Simulation summary

[r2SCAN] Ti3Ta2MoB4 (space group Amm2), (001) surface (remark: on the first side of (001), next to Ti): r2SCAN E_act for H2O_ads dissociation = 0.06 eV, ETS for H2O dissociation in r2SCAN = -1.418 eV